When an O atom (bonded to 2 In and 2 Ga; 2.98 Å from the defect) at an O vacancy holding two H (charge 0; as two H on metals; the missing O was bonded to 2 Ga and 1 Zn; nearest metals Ga at 1.9 Å, Zn at 2.1 Å, Ga at 2.2 Å, In at 3.4 Å and Ga at 3.7 Å) in amorphous InGaZnO4 of low density (5.24 g/cm³) is calculated with DFT-r2SCAN (remark: not checked against measurements; a learned potential made the glass; with the core hole its sign may differ), the O 1s binding energy shift in the initial-state approximation, relative to the O mean in the pristine film is 0.46 eV and the O 1s BE shift (initial state only, same atom, defective minus pristine) is -0.16 eV.